Calculated properties

| compound | system | functional | remark | ¹⁴N A-tensor eigenvalue of smallest magnitude [MHz] | ¹⁴N HFC principal value A$_{ii}$ (second largest in magnitude) [MHz] | principal ¹⁴N hyperfine coupling constant of largest magnitude [MHz] | core-polarization contribution to the ¹⁴N isotropic hyperfine coupling constant [MHz] |
|---|---|---|---|---|---|---|---|
| 2H-aluminium nitride | Pt-on-Al substitution (Pt$_{Al}$), charge 0, spin 3/2, about C3v symmetry, nucleus: N with 3 Al at 1.87 Å and 1 Pt at 2.10 Å, 2.1 Å from the atom with the most spin | HSE | - | 4.11 | 4.11 | 12.8 | -4.15 |
| hexagonal boron nitride | C-vacancy pair (C$_{B}$–Va$_{N}$), at the measured lattice, charge -1, spin 1/2, about C1 symmetry, nucleus: N with 3 B at 1.44 to 1.47 Å, 2.83 Å from the atom with the most spin | HSE | this charge is never the stable one | -0.61 | -1.01 | 3.67 | -1.51 |
| hexagonal gallium mononitride | F-Mn pair (F$_{N}$–Mn$_{Ga}$), charge +1, spin 5/2, about Cs symmetry, nucleus: N with 3 Ga at 1.90 to 1.92 Å and 1 Mn at 2.03 Å, 2.03 Å from the atom with the most spin | HSE | - | 0.28 | 0.52 | 1.28 | -0.25 |